| compound | space group | theory | remark | ΔE_mix vs. P1 CdGaAlSSe₃ and P1 CdGaAlSTe₃ [meV/atom] |
|---|---|---|---|---|
| CdGaAlSTe2Se | P1 | HSE06 | doubtful: it includes the strain energy of another functional's geometry | 5.344 |